We ran SevenNet-l3i5 (machine-learned potential) on LaGa2Sb [P4/mmm] and found that its ΔH_f is -0.60 eV atom⁻¹.